YScCTe (space group P63mc), (11-20) surface, 9.2 Å film by DFT-HSE06 (remark: doubtful: this k-mesh is coarse for a metal) → ionization potential 4.73 eV
PtS2Cl2 (space group No. 12), free-standing 2D crystal, layer count 4 by r²SCAN+rVV10 → ionization potential 7.04 eV
zinc blende BP by TPSS → calculated max. energy gap near E_F 1.380 eV, calculated energy gap between occupied and unoccupied states 1.380 eV; vs expt.: band gap = 2.0 eV (zinc blende)
HfZr2SiC4 (space group P3m1), (11-20) surface, 6.9 Å film by vdW-DF2 (remark: doubtful: it includes the strain energy of another functional's geometry) → surface formation energy 1.35 J m⁻²
Nb3SiC (space group Cmcm) by DFT (LDA) → DOS within ~0.4 eV of E_F 0.445 states/eV per atom
ordered Rb0.5K2.5P (space group No. 156), (11-20)-oriented surface, film 11.3 angstroms in thickness by vdW-DF-cx → ionization potential 1.31 eV
V3Ag2S6Se (space group No. 157) by TM → DOS within ~0.4 eV of E_F 0.475 states/eV per atom
Nb2C (space group Pnma), (010) surface, 4.6 Å film by DFT-HSE06 (remark: doubtful: it includes the strain energy of another functional's geometry) → surface formation energy 3.18 J m⁻²